According to DFT-r2SCAN, calcium ferrite (CaFe2O4) has a formation energy per atom of -2.1 eV/atom. When it is measured, the formation enthalpy is -363.37 kcal/mol (298 K).